First-principles data

Task: estimate the RPBE//r2SCAN+rVV10 result for the reaction Ga* + 3 F* + 3 Si(CH3)3(OCH3)(g) → Ga(OCH3)3(g) + 3 SiF(CH3)3(g) at the added Ga atom (originally bonded to 6 F) on GaF3 (01-12) with one GaF3 unit added (lateral cell area of 2.01 nm²) (remark: r2SCAN+rVV10 missed its lab check on which materials etch).
Answer: overall reaction energy per atom removed 0.08 eV

Q: What does r2SCAN ΔSCF on r2SCAN+rVV10 geometries give for an F atom (bonded to Hf of the surface) of reacted HF (split into F (on Hf) and H (on O)) on hydroxylated (001) face of monoclinic-phase HfO2 bearing 7.6 bridging OH groups per square nanometer (areal coverage of 0.95 per square nanometer) (remark: not checked against measurements; other products may be lower)?
A: The F 1s binding energy shift relative to F bonded to H in gas-phase HF is -5.31 eV, the F 1s BE shift, initial-state part (reference: F bonded to H in gas-phase HF) is -1.72 eV and the final-state term of ΔBE(F 1s) vs. gas-phase HF (reference F bonded to H) is -3.59 eV.

Task: estimate the r2SCAN+rVV10 result for zinc-blende-phase AlN alloyed with P on 4.17% of the anion sublattice (variable-cell relaxation to zero stress, Al48P2N46 supercell) (remark: not checked against measurements).
Answer: cell parameter a 4.410 Å

Task: estimate the DD-r2SCAN result for a pair made of a S-on-C substitution and F in an interstitial position (S_C–F_i) in 4H-SiC (lowest-energy structure taken separately for each charge) (remark: not checked against measurements).
Answer: (+/0) donor level above the valence band 2.91 eV, pressure derivative of the (+1/0) level position above the valence-band maximum 2 meV/GPa and d(EC − ET)/dp, +1/0 level 1 meV/GPa

Task: estimate the r2SCAN+rVV10 result for a freestanding (001)-oriented Hf0.5Zr0.5O2 thin film 3 cation layers thick, cut from the ferroelectric orthorhombic Pca2_1 phase (polarized along c, alternating planes of hafnium and zirconium, F⁻ attached to the positive face and fluorine substituted for oxygen on the negative face, 1 of each per 26 Å²) (remark: not checked against measurements; the bare film is only metastable).
Answer: energy change relative to the clean slab per surface charge pair added, with HF uptake and H2O release (negative if favourable) -4.259 eV and shift in bulk-based ionization potential from the bare-slab value (averaged over both surfaces) -0.01 eV

Q: What does r2SCAN+rVV10 give for the etch step (*O)3Si(OH) + HF(g) + H2O(g) → (*O)2SiF(OH) + *OH + H2O(g) (HF breaking the Si-O back bond, with H2O as the proton's relay) on amorphous SiO2 bearing 2.1 trimethylsiloxy groups and 2.1 OH groups per nm² (four-coordinate Si site, Si-O = 1.60/1.61/1.62/1.65 Å in the initial state, 1.61 Å bond dissociates, 1.45 nm² periodic cell) (remark: one patch of a glass that a learned potential made; one site of one small amorphous model)?
A: The change in outward dipole moment per cell after the reaction step and removal of any gaseous product, relative to the surface before the step is 0.06 e Å.

Q: What does r2SCAN-D4/SMD//B3LYP-D4 give for the hydrolysis of the Ge-Ge bond in GeH2(GeH3)-GeH3 (a cluster model of germanium) in aqueous solution (6 additional explicit water molecules, pure water, direct pathway without an adduct) (remark: this method missed its lab check)?
A: The reactant-complex free energy at 25 °C, referenced to the free reactants is 20.6 kJ mol⁻¹, the Gibbs energy with respect to the infinitely separated reactants of the intermediate with the bond cleaved and a new group attached to the centre at 25 °C is 149.8 kJ mol⁻¹ and the ΔG of the product complex vs. separated reactants (25 °C) is 41.1 kJ mol⁻¹.

Q: What does HSE06 ΔSCF on r2SCAN+rVV10 geometries give for a C atom (bonded to 3 H and Al; one of 2 alike) of intact adsorbed AlMe3 on clean Ge(100)-p(2×2) with buckled dimers (areal coverage of 0.78 per square nanometer) (remark: its lab check passed, but had no case like this; at best metastable, as a reacted form is lower)?
A: The C 1s core ionization energy (relative to the vacuum level of the surface with no adsorbate, calibrated using one experimental peak) is 288.30 eV.